Within transition-state theory on rev-vdW-DF2//r2SCAN+rVV10, the reaction O-[C6H12BO2]* + MoO2Cl2 → O-MoOCl2(O[C6H12BO2])* at a full inhibitor layer of pinacolborane (bound by HBpin + H* → BC6H12O2* + H2; 2.8 per nm²) on amorphous SiO2 with 4.1 OH per nm² (1.45 nm² cell, gas at 10 Pa) (remark: not checked against measurements; an unconfirmed saddle; one patch of a glass that a learned potential made; the reference layer relaxed to a lower form; the slab has a lower form; with estimated vibrations) is found to have an Arrhenius activation energy of the reaction from the adsorbed state at 400 °C of 1.16 eV, a common logarithm of the forward reaction rate coefficient (per second, from the adsorbed state) at 400 °C of 3.7, a decadic logarithm of the reverse reaction rate constant, k in s⁻¹, at 400 °C of 7.3 and a log10 of the one-way (forward) rate per site in s⁻¹ at 400 °C, with no reverse reaction of -6.8.